First-principles data

Cs2Pb2O3 [I213, cubic]
functional: r2SCAN
mean electronic dielectric constant ε∞: 4.274
zero-frequency electronic refractive index (directional average): 2.067
double refraction (ne − no): 0.000

B1 PbTe
functional: r2SCAN
remark: doubtful
mean electronic dielectric constant ε∞: 22.75
zero-frequency electronic refractive index (directional average): 4.769
measured: electronic permittivity = 32.8 (NaCl type, 300 K), refractive index = 5.5 (infrared)